DFT results

| Crystal | Symmetry | System | Theory | Remark | Result |
|---|---|---|---|---|---|
| Al4N3P | Pm | - | r2SCAN meta-GGA | - | lattice constant a 5.286 Å; lattice constant b 3.276 Å; lattice constant c 5.751 Å; density 3.017 g/cm³; mean distance to the nearest neighbour 1.944 Å; β of the conventional cell 90.52 ° |
| Ca2AuPd | P4/mmm | - | DFT (PBEsol) | - | elastic constant C13 45.80 GPa; elastic constant C33 91.29 GPa; elastic constant C44 30.61 GPa; Poisson's ratio (Hill average) 0.306; longitudinal speed of sound in a polycrystal 3.625 km/s; transverse speed of sound in a polycrystal 1.915 km/s |
| HfTiMnAu | #99 | lattice parameters set to HfTiMnNi values | DFT (PBEsol) | without LO-TO splitting | highest zone-center phonon 351 cm⁻¹ |
| La$_{2}$AgNiSb$_{2}$ | #187 | - | DFT (PBEsol) | - | bulk modulus 79 GPa |